| Compound | Space group | Case | Method | Remark | Result |
|---|---|---|---|---|---|
| amorphous HfO2 with 6.7 OH per 100 Å² of surface | - | tetrakis(dimethylamido)hafnium adsorbed on a full inhibitor layer of aniline (bound by aniline + OH* → C6H6N* + H2O; 4.2 per nm²), less one molecule per cell,, 1.19 nm² supercell | transition-state theory on optB88-vdW//r2SCAN+rVV10 | not checked against measurements; one patch of a glass that a learned potential made; with estimated vibrations | Arrhenius activation energy of molecular desorption (250 °C) 1.05 eV; log10 of the rate constant of molecular desorption in s⁻¹ (150 °C) 6.5; log10 of the rate constant of molecular desorption in s⁻¹ (250 °C) 9.0; log10 of the rate constant of molecular desorption in s⁻¹ (350 °C) 10.6 |
| rock-salt ZnO doped with 4.17 at.% Cd (cation basis) | - | relaxed lattice parameters and positions (zero stress), one Zn46Cd2O48 SQS, no configurational averaging | r2SCAN+rVV10 | - | effective coordination number of Zn 6.0; mean bond length of Zn 2.131 Å; effective coordination number of Cd 6.0; mean bond length of Cd 2.253 Å; effective coordination number of O 5.9; mean bond length of O 2.134 Å |
| ZnTe | F-43m | Ag on Zn's site | HSE06 | - | highest stable charge 0.00 e; lowest stable charge -1 e |
| polar orthorhombic (Pca21) Hf0.5Zr0.5O2 with La on 6.25% of the cation sites and compensating vacancies on 1.56% of the O sites | - | (001) film at -3% biaxial strain, one quasi-random Hf15Zr15La2O63 cell, lowest unconstrained path found for polarization reversal in 32 formula units | HSE06 on r2SCAN+rVV10 geometries | not checked against measurements; the path passes a structure below both polar states | switching barrier 28.0 meV per formula unit |
| zirconium monosilicide | No. 63 | ideal stoichiometry | r2SCAN + transition-state theory with r2SCAN vibrations | this method missed its lab check on diffusion in compounds; a lower path may exist | Arrhenius activation energy at 300 °C of the net-transport (not tracer) diffusivity of whole formula units (along c) 5.62 eV; log10 of the net-transport (not tracer) diffusivity of whole formula units in cm²/s at 100 °C (along c) -75.7; log10 of the net-transport (not tracer) diffusivity of whole formula units in cm²/s at 300 °C (along c) -49.3; log10 of the net-transport (not tracer) diffusivity of whole formula units in cm²/s at 400 °C (along c) -41.9; prefactor of the net-transport (not tracer) diffusivity of whole formula units (along c) 1 cm²/s; activation volume of the net-transport (not tracer) diffusivity of whole formula units (along c) 1.22 atomic volumes |
| gaseous Cu(CO)⁻ | - | in loosely held pieces, anion of: carbonylcopper | ωB97M-V//ωB97X-D3(BJ) | a ground state's spin is unsure | ground-state spin multiplicity 1 |
| unimolecular decomposition PO2H⁻ → H + PO2⁻ in vacuum | - | - | ωB97M-V//ωB97X-D3(BJ) | not checked against measurements | dissociation energy at 0 K 1.17 eV |
| ruthenium aluminide | No. 221 | ledge along [001] on the (110)-oriented surface, unreconstructed single-layer step, vicinal (320) surface, terrace width 10.5 Å, most stable edge termination in PBEsol at mid-range chemical potentials, lowest-coordinated atom 8-fold Al, excess of 0.5 Al atoms per period relative to bulk plus terraces | LDA on rescaled PBEsol geometries | the same calculation in r2SCAN+rVV10 missed its lab check; the unreconstructed terrace may be unstable against steps | step formation energy per period (chemical potentials midway between the pure elements' limits) -351 meV; step formation energy per length (chemical potentials midway between the pure elements' limits) -118.6 meV/Å; step formation energy per period (Ru-rich, at pure Ru's chemical potential) -37 meV; step formation energy per period (Al-rich, at pure Al's chemical potential) -665 meV |
| Si(110) with adsorbed H covering the rest of the surface | - | band of the bend of SiH bonded to three Si (4 modes per cell) at the reacting site before the step SiH2Cl2(g) → SiHCl2* + H* (at two bonded surface atoms (bare Si and bare Si)), cell area 1.3 nm² | r2SCAN+rVV10 | - | harmonic wavenumber of the band's lowest mode 606 cm-1; harmonic wavenumber of the band's highest mode 650 cm-1 |
| wurtzite gallium nitride | No. 186 | Sc dopant on a Ga site adjacent to a H interstitial, charge +1, Cs symmetry, local vibrational mode: the highest of 5, mainly a stretch of N-H | r2SCAN | - | anharmonic fundamental wavenumber (along this mode alone) 3177 cm-1; anharmonic first-overtone wavenumber 6185 cm-1; anharmonic fundamental wavenumber (with D in place of H) 2353 cm-1; anharmonic H/D wavenumber ratio 1.350; anharmonic change of the wavenumber (from the harmonic one) -4.9 % |
| intermediate of the gas-phase insertion Co(tmeda)Cl2 + SiH2 → Co(SiH2Cl)(tmeda)Cl | - | quartet, with both the old and the new bonds, off the path; tmeda: tetramethylethylenediamine | ωB97X-D3(BJ) | - | Co-Cl distance (bond that the reaction breaks) 2.35 Å; Co-Cl Mayer bond order (bond that the reaction breaks) 0.54; Co-Si distance (bond that the reaction forms) 2.89 Å; Co-Si Mayer bond order (bond that the reaction forms) 0.23; Si-Cl distance (bond that the reaction forms) 2.32 Å; Si-Cl Mayer bond order (bond that the reaction forms) 0.60 |
| free-standing ZrO2 slab (parent phase: polar orthorhombic Pca21, orientation: (101), cation layers: 8) | - | polar axis [001], positive face: F⁻ added, negative face: O → F, 2 each per 37 Å² | r2SCAN on r2SCAN+rVV10 geometries | not checked against measurements | energy of the crystal that it was cut from relative to the bulk monoclinic (P21/c) phase 50.0 meV per cation; vacuum level at the polarization's positive face minus that at its negative face 1.78 eV |